formula, space group, case, theory, calculated electronic band gap [eV]
Al2SbAs, P-4m2, 3 + 3 superlattice, HSE06@PBE, 1.51